DFT results

Calculations on monoclinic Lu2O3 in C2/m with r2SCAN meta-GGA yield an effective mass mn* for electrons 22° away from the c axis of 0.83 mₑ, an effective mass of electrons along the crystallographic b axis of 0.85 mₑ and an effective mass mn* for electrons 2° away from [101] of 1.6 mₑ. Calculations on monoclinic Be2Ge2As3P in C2, #5 with r2SCAN+SOC yield a spin-orbit split-off energy of 0.25 eV, a spin splitting of the valence band of 4 meV, a spin-splitting parameter α of the valence band of 0.30 eV Å and a spin splitting of the conduction band of 10 meV. Calculations on orthorhombic Sc-Zr-Al compound Sc3Zr2Al in Cmmm, #65 with r2SCAN meta-GGA yield a reflectance at 450 nm of 52 %, a reflectance at 550 nm of 56 %, a reflectance at 633 nm of 62 % and a reflectance at 650 nm of 62 %. Calculations on monoclinic Ga10Ba3GeO20 in C2/m, #12 with r2SCAN meta-GGA yield a zz component of the Ge electric-field-gradient tensor in its principal axis system of -5.07 ×10²¹ V/m², a quadrupole asymmetry parameter for germanium of 0.12, an absolute value of eQV_zz/h at the germanium nucleus of 24.0 MHz and a highest nuclear quadrupole resonance frequency of germanium of 4.00 MHz.